Calculated properties

## CsLuSe2 [R-3m]
r2SCAN+rVV10 results
highest phonon frequency: 202 cm-1
highest longitudinal phonon frequency at gamma: 202 cm-1
mean phonon frequency: 109 cm-1
Debye temperature of the mean phonon frequency: 209 K
widest phonon gap: 11 cm-1
zero point energy: 20.2 meV/atom

## Ce2O3 (cerium oxide) [P-3m1, #164], at 300 K
r2SCAN+U results
frequency below which heat is carried in 100 nm grains (50%): 88 cm-1
frequency below which heat is carried in 100 nm grains (90%): 312 cm-1

## AgZnCrF6 [P-31c], at 300 K
r2SCAN+U results
frequency below which heat is carried in 100 nm grains (50%): 53 cm-1
frequency below which heat is carried in 100 nm grains (90%): 211 cm-1

## cubic BaTiO3 [Pm-3m]
HSE06 hybrid DFT results
electronic permittivity: 5.44
refractive index: 2.33
birefringence: 0.000
reflectance below the gap: 0.160
electronic polarisability: 9.08 Å³ per formula unit
experimental value: refractive index = 2.42 (cubic, paraelectric phase at the Curie point); BaTiO3 (P4mm): electronic permittivity = 5.8 (from n squared); BaTiO3 (phase not stated): size of the birefringence = 0.061 (single crystal, at 546 nm, melt-grown, ferroelectric phase)

## YZnInSe3 [Cmcm]
r2SCAN+rVV10 results
formation energy: -1.24 eV per atom

## C4H5LiO6 [P21], electrons
r2SCAN with spin–orbit coupling results
remark: The electrons are so heavy that they may hop rather than move in bands, which the calculation assumes
highest power factor over relaxation time (300 K): 18 ×10¹⁰ W/(m K² s)
highest power factor over relaxation time (600 K): 18 ×10¹⁰ W/(m K² s)
highest power factor over relaxation time (900 K): 14 ×10¹⁰ W/(m K² s)

## AgVP2Se6 [P1]
r2SCAN+rVV10 and HSE06 results
largest shear thickness coupling k2: 0.7 %
largest clamped film e31f: 0.21 C/m²
largest harvesting figure: 0.4 GPa

## Nd3MnAlS7 (neodymium manganese aluminum sulfide) [P63, #173]
r2SCAN meta-GGA results
rms displacement at 298 K (S, c): 0.093 Å
rms displacement at 298 K (S, perpendicular to c): 0.091 Å

## Ti2Ge (titanium germanide) [P-62m, #189]
r2SCAN meta-GGA results
plasma energy: 2.7 eV
root mean square Fermi speed: 0.29 ×10⁶ m/s
states of both spins at Fermi level: 0.52 per eV per atom
electron phonon coupling lambda: 0.23
transport electron phonon coupling: 0.23
phonon energy below which half of the transport coupling lies: 27 meV

## La2MgSnO6 (lanthanum magnesium tin oxide) [P21/c, #14], hole-type charge carriers
r2SCAN with spin–orbit coupling results
Seebeck coefficient at 600 K (doping 1e+18 per cm³): 739 μV/K
Seebeck coefficient at 600 K (doping 1e+19 per cm³): 541 μV/K
Seebeck coefficient at 600 K (doping 1e+20 per cm³): 348 μV/K
Seebeck coefficient at 600 K (doping 1e+21 per cm³): 184 μV/K

## Na2UF8 (sodium uranium fluoride) [I4/mmm, #139]
r2SCAN meta-GGA results
remark: has imaginary modes
static dielectric constant: 5.1

## gamma-MnP4
r2SCAN meta-GGA results
remark: without LO-TO splitting
highest zone-center phonon frequency: 536 cm⁻¹